Computed values

Formula	Space group	System	Theory	Remark	Result
RuRhTe4	P21/c	neutral ruthenium-site vacancy (V_{Ru}), periodic cell with 24 atoms	HSEsol	-	density of states within about 0.4 eV of the Fermi energy 0.341 states/eV per atom
Hf6N2O	P-31m	P substituting for N, 1 in 6	r²SCAN+D3(BJ)-ATM+SOC	-	density of states within about 0.4 eV of the Fermi energy 0.572 states/eV per atom
W3Rh5	Amm2	-	DFT-HSE06	-	density of states within about 0.4 eV of the Fermi energy 0.555 states/eV per atom
Nb12Ga6B5C	P-31m	-	DFT-PBEsol	-	density of states within about 0.4 eV of the Fermi energy 0.316 states/eV per atom
CaPd2Ga3	P6/mmm	neutral palladium-site vacancy (V_{Pd}), periodic cell with 36 atoms	DFT-r2SCAN	-	density of states within about 0.4 eV of the Fermi energy 0.411 states/eV per atom
Ba2ZnAl7	P-4m2	neutral aluminum self-interstitial (Al_{i}), periodic cell with 40 atoms	optPBE-vdW	-	density of states within about 0.4 eV of the Fermi energy 0.302 states/eV per atom
PtPd3Te8	P-3m1	indium dopant on a palladium site (In_{Pd}) (site 2 of 2), 1 of 9 replaced	DFT-r2SCAN	-	density of states within about 0.4 eV of the Fermi energy 0.410 states/eV per atom
CaNi5Al7	C2	silicon dopant on an aluminum site (Si_{Al}) (next to 6 Al and 4 Ni), 1 of 14 replaced	DFT-r2SCAN	-	density of states within about 0.4 eV of the Fermi energy 0.430 states/eV per atom
tetragonal Nb4N3	-	cadmium dopant on a niobium site (Cd_{Nb}) (5-fold site), 1 of 20 replaced	r²SCAN+rVV10	-	density of states within about 0.4 eV of the Fermi energy 0.378 states/eV per atom
ZrPdAl5	P4/mmm	zinc dopant on an aluminum site (Zn_{Al}) (11-fold site), 1 of 20 replaced	AM05	-	density of states within about 0.4 eV of the Fermi energy 0.376 states/eV per atom
MnCoO4	C2/m	chromium dopant on a manganese site (Cr_{Mn}), 1 of 6 replaced	rVV10	doubtful	density of states within about 0.4 eV of the Fermi energy 0.530 states/eV per atom; near-E_F spin polarization 73.66 %; net μ_spin per cell 11.01 Bohr magnetons; largest single-site spin moment (m_max) 2.495 Bohr magnetons
Mg3Y3Cu2Ga	P31m	neutral copper-site vacancy (V_{Cu}), periodic cell with 27 atoms	SOGGA	-	density of states within about 0.4 eV of the Fermi energy 0.754 states/eV per atom
FeCoSn4	I422	neutral cobalt-site vacancy (V_{Co}), periodic cell with 24 atoms	BEEF-vdW	-	density of states within about 0.4 eV of the Fermi energy 0.669 states/eV per atom; near-E_F spin polarization -31.08 %; net μ_spin per cell 9.524 Bohr magnetons; largest single-site spin moment (m_max) 2.196 Bohr magnetons
Zr2TaWC4	P2/m	-	DFT-PBEsol	-	density of states within about 0.4 eV of the Fermi energy 0.299 states/eV per atom
Sc2NiIn	P4/mmm	-	DFT-HSE06	-	density of states within about 0.4 eV of the Fermi energy 0.419 states/eV per atom
Zr2Al3	Fdd2	tungsten dopant on a zirconium site (W_{Zr}), 1 of 12 replaced	HSE12s	-	density of states within about 0.4 eV of the Fermi energy 0.346 states/eV per atom
γ-Ti3O5	-	aluminum dopant on an oxygen site (Al_{O}) (site 1 of 3), 1 of 20 replaced	DFT-r2SCAN	doubtful: the average over energy may be far from the value at the Fermi level itself, and can even change the other way	density of states within about 0.4 eV of the Fermi energy 0.495 states/eV per atom
TaW4S9Te	R3m	neutral F interstitial, 45-atom cell	rev-vdW-DF2	doubtful: the cells may differ in a second way, such as a distortion that only some of them made, so their differences needn't come from the stated change	density of states within about 0.4 eV of the Fermi energy 0.197 states/eV per atom
MnCo	Pmma	-	DFT (LDA)	-	density of states within about 0.4 eV of the Fermi energy 1.142 states/eV per atom
MgRhCo2C	Pmmm	-	DFT-PBEsol	-	density of states within about 0.4 eV of the Fermi energy 0.799 states/eV per atom; near-E_F spin polarization -35.74 %; largest single-site spin moment (m_max) 0.510 Bohr magnetons
Y6InTe5	C2/m	-	DFT-HSE06	-	density of states within about 0.4 eV of the Fermi energy 0.362 states/eV per atom
CrMnCoSi	F-43m	-	r²SCAN+rVV10	doubtful: the run may have ended in a false, metastable or unconverged electronic or spin state	density of states within about 0.4 eV of the Fermi energy 0.411 states/eV per atom; near-E_F spin polarization 43.78 %; largest single-site spin moment (m_max) 3.523 Bohr magnetons
LaNiSiN	P4/nmm	neutral Ni vacancy, 32-atom cell	DFT-PBEsol	-	density of states within about 0.4 eV of the Fermi energy 0.442 states/eV per atom
FeRhNi2	P4/mmm	copper dopant on an iron site (Cu_{Fe}), 25% Cu substitution	AM05	-	density of states within about 0.4 eV of the Fermi energy 1.226 states/eV per atom; near-E_F spin polarization -9.22 %; net μ_spin per cell 14.79 Bohr magnetons; largest single-site spin moment (m_max) 2.815 Bohr magnetons
UPtGa5	P4/mmm	-	DFT (LDA)	not the ground state	density of states within about 0.4 eV of the Fermi energy 1.037 states/eV per atom
V3Al	Pm-3n	In substituting for Al, 12.5% In	DFT (LDA)	-	density of states within about 0.4 eV of the Fermi energy 1.465 states/eV per atom
Ta2InSe2S2	Cm	neutral Se vacancy, 35-atom cell	r²SCAN+SOC	-	density of states within about 0.4 eV of the Fermi energy 0.402 states/eV per atom
9R-BaRuO3	R-3m	Hf substituting for Ru (site 1 of 2), 1 in 6	DFT-r2SCAN	-	density of states within about 0.4 eV of the Fermi energy 0.556 states/eV per atom
Ca5Ge3O	Fmmm	-	DFT (LDA)	-	density of states within about 0.4 eV of the Fermi energy 0.543 states/eV per atom
Ti3Ag	P4/nmm	lithium dopant on a silver site (Li_{Ag}), 1 of 8 replaced	r²SCAN+SOC	-	density of states within about 0.4 eV of the Fermi energy 1.102 states/eV per atom
AgZn7Ga4	P-3m1	neutral Ga vacancy (site 2 of 2), 48-atom cell	OFR2	-	density of states within about 0.4 eV of the Fermi energy 0.311 states/eV per atom
ordered Ga0.5Al1.5NAs	P3m1	neutral antisite arsenic on the gallium sublattice (As_{Ga}), periodic cell with 32 atoms	DFT-PBEsol	-	density of states within about 0.4 eV of the Fermi energy 0.180 states/eV per atom